DFT results

clean Si(100)-p(2×2) with buckled dimers, S atom (bonded to C, and to Si of the surface) of intact adsorbed COS, at a coverage of 0.85/nm²
functional: r²SCAN ΔSCF on r²SCAN+rVV10 geometries
remark: not checked against measurements; partly dissociated, with a bond stretched by over 18%
S 2p3/2 core-level shift with respect to C-bound S in gaseous COS: -3.93 eV
initial-state S 2p3/2 chemical shift referenced to C-bonded S in the free COS molecule: -0.54 eV
S 2p3/2 final-state shift (screening part only) vs. C-bonded S in COS(g): -3.39 eV

wurtzite GaN with Mg on 16.7% of the cation sites and Zr on 16.7% of the cation sites, (0001) film at 0% biaxial strain, one quasi-random Ga32Mg8Zr8N48 cell
functional: DFT-r2SCAN
remark: not checked against measurements
ε$_{11}$^S (static, ⊥ c): 10.77
static dielectric constant along c at fixed strain: 13.47

I_N in free-standing monolayer h-BN
functional: r²SCAN+rVV10
remark: a lower bound, as the guest's own compounds aren't counted; not checked against measurements
neutral-state formation energy at B-rich chemical potentials, with solid iodine as the I source: 3.40 eV
neutral-state formation energy at N-rich chemical potentials, with solid iodine as the I source: 6.09 eV

zinc monoxide (ZnO) (P6$_3$mc, #186), wurtzite, (0001)[1$\bar{1}$00] shear, all other stress components relaxed
functional: DFT-r2SCAN
small-strain shear modulus: 39 GPa

aluminium (Al) (Fm$\bar{3}$m, #225), close-packed step with a triangular microfacet (type B) between (111) terraces, obtained from the unreconstructed stepped (553) surface with single-layer steps and 10.7 Å terraces
functional: RPBE on rescaled PBEsol geometries
remark: such dipoles came out smaller than the few measured ones
step dipole per period along the edge (positive values lower the work function): -0.012 D

bare Cu(111) slab, reaction MoO2Cl2 → MoO2Cl* + Cl* at a full inhibitor layer of pyridine (bound by pyridine → C5H4N* + ½ H2; 4.7 per nm²), less one molecule per cell,, lateral cell area: 1.48 nm²
functional: r²SCAN+rVV10
remark: the inhibitors move aside, over an unknown barrier
length of the reacting Mo–Cl bond in the transition-state structure: 3.48 Å
length of the reacting Cl–Cu bond in the transition-state structure: 2.33 Å
length of the reacting Mo–Cu bond in the transition-state structure: 2.48 Å

bare C54 TiSi$_2$(001) surface, reaction HfCl4 → HfCl4* (between the inhibitors) at a full inhibitor layer of bis(dimethylamino)dimethylsilane (bound by SiMe2(NMe2)2 → SiC4H12N* + C2H6N*; 1.3 per nm²), lateral cell area: 1.57 nm²
functional: r²SCAN+rVV10
remark: not checked against measurements; the slab has a lower form; the top may be a constrained point on the way into the layer
transition-state energy relative to the separated reactants: -0.39 eV
barrier height measured from the adsorbed state: 0.07 eV

monolayer SnTe in the SnS structure, uniform polarization reversal at fixed lattice, s is the path length over all atoms
functional: r²SCAN+rVV10
remark: not checked against measurements
polar metal displacement u$_{armchair}$ at s = 0.06 Å: 0.19 Å
polar metal displacement u$_{armchair}$ at s = 0.12 Å: 0.14 Å
polar metal displacement u$_{armchair}$ at s = 0.18 Å: 0.10 Å
polar metal displacement u$_{armchair}$ at s = 0.23 Å: 0.05 Å
polar metal displacement u$_{armchair}$ at s = 0.29 Å: 0.00 Å

vacant C site near the SiO$_2$/4H-SiC interface, SiO$_2$ on both polar faces, within the 4H-SiC layer, 1.3 Å from its Si-polar (0001) face adjoining SiO$_2$ at interface 1, site bonded to 4 Si
functional: DFT-HSE06
remark: one site in one model; a metastable level; this method missed its lab check
(-1/-2) charge transition level above the VBM of 4H-SiC: 2.72 eV
depth of the -1/-2 charge transition level below the conduction band edge of 4H-SiC: 0.42 eV
E(-1/-2) − E$_V$, with E$_V$ of amorphous SiO$_2$: 4.88 eV
depth of the (-1/-2) defect level below the conduction band edge of amorphous SiO$_2$: 2.59 eV

an isolated pair of neutral Be and Ir atoms, lowest electronic state found, relative to the separate atoms
functional: scalar-relativistic CCSD(T)
remark: not checked against measurements; lacks spin-orbit coupling, which matters here
E$_{int}$ at R = 1.3 Å: 6.482 eV
E$_{int}$ at R = 1.4 Å: 2.637 eV
E$_{int}$ at R = 1.5 Å: 0.232 eV

moly disilicide (MoSi$_2$) (I4/mmm, #139), freestanding 0.58-nm-diameter nanowire oriented along the [110] direction, 9 atoms/cell, cell formula Mo$_3$Si$_6$, 300 K, I ∥ wire axis
functional: PBEsol + non-self-consistent spin-orbit coupling on rescaled r²SCAN geometries
remark: not checked against measurements; partly reconstructed from the ideal cut; gapped, so only thermal carriers conduct and the value is very unsure
ballistic Landauer conductance: 0.0739 G₀
ballistic electrical conductance divided by cross-section area: 0.0217 ×10¹⁵ S/m²
Sharvin conductance per unit area relative to the bulk value: 0.179
conductivity relative to bulk at the same constant relaxation time: 0.0680

one F atom replacing one O atom in amorphous In-Ga-Zn oxide (In:Ga:Zn atomic ratio 3:1:1), charge -1, as a fluoride ion, with two electrons trapped near it, with F bonded to In at 2.22 Å, In at 2.25 Å, In at 2.29 Å
functional: DFT-r2SCAN
remark: a learned potential made the glass; the ion has left its site, so it's more like an interstitial near a neutral vacancy; in a larger cell the conduction band may take its electrons
highest defect-mode frequency in the harmonic, fixed-host approximation: 383 cm⁻¹
QTAIM charge of that F atom: -0.81 e

bare Mo(110) slab, reaction MoO2Cl2 → MoO2Cl* + Cl* at a full inhibitor layer of butanoic acid (bound by nPrCOOH → C4H7O* + O* + ½ H2; 3.9 per nm²), less one molecule per cell,, 1.54 nm² supercell, gas pressure 10 Pa
functional: transition-state theory on optB88-vdW//r²SCAN+rVV10
remark: not checked against measurements; the product can fall back, so it assumes a further step that takes 1 s; with estimated vibrations
log10 of the net rate per site in s⁻¹ at 250 °C, ignoring competing reactions: -3.8
log10 of the net rate per site in s⁻¹ at 400 °C, ignoring competing reactions: -3.0
log10 of the net rate per site in s⁻¹ at 550 °C, ignoring competing reactions: -2.5

unsupported (101) nanosheet comprising 6 cationic layers of t-HfO$_2$ (P42/nmc), orientation referred to a 3.6 Å × 3.6 Å × 5.2 Å cell, uncovered faces, each 45 Å² cell containing 2 Gd in place of central-layer Hf plus 1 O vacancy
functional: r²SCAN+rVV10
remark: not checked against measurements; the doped film is only metastable
ECN_av(Gd): 7.35
average nearest-neighbor bond length of Gd: 2.330 Å
average q$_{Bader}$(Gd): 2.12 e
minimum Gd–Gd separation: 3.53 Å
min. V_O–Gd spacing: 4.06 Å
average change in bond vectors far from the dopants: 0.14 Å

gas-phase dissociative ionization e⁻ + RhCp(CO)(N2) → RhCp(CO) + N2⁺ + 2 e⁻
functional: ωB97M-V//ωB97X-D3(BJ)
remark: not checked against measurements; a ground state's spin is unsure
thermochemical threshold at 0 K: 16.90 eV

gas-phase dissociative ionization e⁻ + tBuNH2 → NHtBu + H⁺ + 2 e⁻, parent molecule: tert-butylamine
functional: PBE0-D3(BJ)//ωB97X-D3(BJ)
thermochemical threshold at 0 K: 17.74 eV